First-principles data

extra tungsten atom in organosilicate glass (SiCOH) with one methyl group per three Si, charge state 0, averaged over the lowest-energy site in each cell by DFT-r2SCAN (remark: this method missed its lab check; the glass is a bond-switching model) => dNN of W 1.70 Å
W atom inserted into amorphous HfO2, charge state +1, averaged over the lowest-energy site in each cell by DFT-r2SCAN (remark: this method missed its lab check; a learned potential made the glass; an electronic state is unsure) => dNN of W 2.06 Å
W atom inserted into amorphous Al3O3N, charge state 0, averaged over the lowest-energy site in each cell by DFT-r2SCAN (remark: this method missed its lab check; a learned potential made the glass) => dNN of W 2.04 Å
extra W atom in ordinary-density amorphous SiO2 built by bond switching, charge state +3, averaged over the lowest-energy site in each cell by DFT-r2SCAN (remark: this method missed its lab check; the glass is a bond-switching model) => dNN of W 2.04 Å